Simulation summary

crystal  space group  system  theory  result
(100) BaPdCuSb₂ surface  P4/nmm  4.7 Å thin film  DFT-r2SCAN  vacuum work function 3.48 eV
A15 V₃Pt  Pm-3n  Pd_V, substituted fraction x = 1/24  SevenNet-l3i5 (machine-learned potential)  substitution energy E_sub -0.30 eV
MnSnF₆  P-1  Mg_Mn, substituted fraction x = 1/4  DFT-HSE06  a 5.569 Å; lattice parameter b 5.568 Å; unit-cell parameter c 5.677 Å; mean distance between the dopant and its 6 nearest neighbours 2.018 Å; atomic volume change ΔΩ/Ω0 -2.447 %
Co₃PtNi₂  -  (100) thin film, thickness t ≈ 11 Å (ordered-cell indices)  DFT-r2SCAN  vacuum work function 4.44 eV